Task: estimate the PBEsol ΔSCF on r²SCAN geometries result for an added Y atom (bonded to 5 O at 2.12 to 2.39 Å and 1 Mo at 3.46 Å; 2.4 Å into the amorphous Al2O3 from the electrode's outer plane) at Y on Al's site (2.4 Å into the amorphous Al2O3 from the electrode's outer plane) in a stack of metal-insulator-metal stack (amorphous Al2O3, Mo(110) electrodes, O excess of 6.2 atoms/nm²) (remark: atoms' shifts narrowly missed their lab check; one small model of the interface; the stack has a lower, rebuilt form; the oxide's binding energies are probably too high).
Answer: difference of the Y 3d binding energy from that of gaseous YF3 (the solid's counted from the Fermi level, and the gas's from the vacuum level) -9.15 eV